Calculated properties

1. LiLa (Pm-3m): r²SCAN volume 30.2 Å³/atom